Computed values

At the r²SCAN level, Pt2AuZn7 (space group P3m1) shows a width of hyperbolic range of 0.00 eV and a mean interband ε2 from 800 to 2500 nm of 55.
At the r²SCAN level, La2AgAl (space group P4/mmm) shows a width of hyperbolic range of 0.00 eV and a mean interband ε2 from 800 to 2500 nm of 34.
According to r²SCAN, Cs4Au3Tl (space group Pmm2) has a width of hyperbolic range of 0.42 eV and a mean interband ε2 from 800 to 2500 nm of 6.3.
At the r²SCAN level, Ba2CaZn3 (space group Cmmm) shows a width of hyperbolic range of 0.00 eV and a mean interband ε2 from 800 to 2500 nm of 35.
At the r²SCAN level, Ca4Pt2In5 (space group P2/m) shows a width of hyperbolic range of 0.00 eV and a mean interband ε2 from 800 to 2500 nm of 34.
At the r²SCAN level, La2Pd3CuSn4 (space group P-4m2) shows a width of hyperbolic range of 0.00 eV and a mean interband ε2 from 800 to 2500 nm of 24.
According to r²SCAN, Ru4AlSi3 (space group I4/mmm) has a width of hyperbolic range of 0.00 eV and a mean interband ε2 from 800 to 2500 nm of 3.8.
According to r²SCAN, Ti3PtO (space group I4/mcm) has a width of hyperbolic range of 0.00 eV and a mean interband ε2 from 800 to 2500 nm of 38.
According to r²SCAN, La4CoBi (space group C2/m) has a width of hyperbolic range of 0.00 eV and a mean interband ε2 from 800 to 2500 nm of 39.
According to r²SCAN, Y2PtAg (space group P2_1/m) has a width of hyperbolic range of 0.00 eV and a mean interband ε2 from 800 to 2500 nm of 39.
At the r²SCAN level, Sr2PtRhN2 (space group Pmmm) shows a width of hyperbolic range of 1.26 eV and a mean interband ε2 from 800 to 2500 nm of 9.2.
According to r²SCAN, Ag4GaAl2 (space group P3m1) has a width of hyperbolic range of 0.00 eV and a mean interband ε2 from 800 to 2500 nm of 57.
According to r²SCAN, Sc5AuGa4 (space group P4/mmm) has a width of hyperbolic range of 0.00 eV and a mean interband ε2 from 800 to 2500 nm of 39.
According to r²SCAN, Mg4RhZn3 (space group P4/mmm) has a width of hyperbolic range of 0.00 eV and a mean interband ε2 from 800 to 2500 nm of 55.
According to r²SCAN, Mg2Zr2Ir3 (space group R-3m) has a width of hyperbolic range of 0.00 eV and a mean interband ε2 from 800 to 2500 nm of 37.
According to r²SCAN, Ca2Cu4Ga3Sn (space group P-4m2) has a width of hyperbolic range of 0.00 eV and a mean interband ε2 from 800 to 2500 nm of 45.
According to r²SCAN, BaCaPdAg (space group R3m) has a width of hyperbolic range of 0.00 eV and a mean interband ε2 from 800 to 2500 nm of 24.
At the r²SCAN level, Li3Ga2 (space group R-3m) shows a width of hyperbolic range of 0.00 eV and a mean interband ε2 from 800 to 2500 nm of 3.5.
According to r²SCAN, IrPd2Al3 (space group P4/mmm) has a width of hyperbolic range of 0.00 eV and a mean interband ε2 from 800 to 2500 nm of 26.
At the r²SCAN level, Pt5Cu3 (space group Cmmm) shows a width of hyperbolic range of 0.00 eV and a mean interband ε2 from 800 to 2500 nm of 59.
According to r²SCAN, Ca2YIn3 (space group P4/mmm) has a width of hyperbolic range of 0.00 eV and a mean interband ε2 from 800 to 2500 nm of 30.
According to r²SCAN, Hf2NbCu (space group P4/mmm) has a width of hyperbolic range of 0.00 eV and a mean interband ε2 from 800 to 2500 nm of 41.
At the r²SCAN level, HfTaNb14 (space group Cmmm) shows a width of hyperbolic range of 0.00 eV and a mean interband ε2 from 800 to 2500 nm of 30.
At the r²SCAN level, Mg2Ag3Al (space group Cmcm) shows a width of hyperbolic range of 0.00 eV and a mean interband ε2 from 800 to 2500 nm of 21.
According to r²SCAN, SrSc2Pd3 (space group P4/mmm) has a width of hyperbolic range of 0.00 eV and a mean interband ε2 from 800 to 2500 nm of 23.
At the r²SCAN level, VCu2Zn3 (space group P4/mmm) shows a width of hyperbolic range of 0.00 eV and a mean interband ε2 from 800 to 2500 nm of 37.
At the r²SCAN level, CrFe3 (space group Cmmm) shows a width of hyperbolic range of 0.00 eV and a mean interband ε2 from 800 to 2500 nm of 46.
According to r2SCAN+rVV10, TlAuBr3 (space group Cmc21) has a width of hyperbolic range of 1.47 eV and a mean interband ε2 from 800 to 2500 nm of 0.12.
According to r²SCAN, Sr2MgRh4Sn3 (space group P-4m2) has a width of hyperbolic range of 0.00 eV and a mean interband ε2 from 800 to 2500 nm of 37.
According to r²SCAN, BaMg4Pd2 (space group P4_2/mnm) has a width of hyperbolic range of 0.00 eV and a mean interband ε2 from 800 to 2500 nm of 35.
At the r²SCAN level, Ba2Mg6In3 (space group P-62m) shows a width of hyperbolic range of 0.00 eV and a mean interband ε2 from 800 to 2500 nm of 34.
According to r²SCAN, LaPd4Sb (space group Cmmm) has a width of hyperbolic range of 0.00 eV and a mean interband ε2 from 800 to 2500 nm of 34.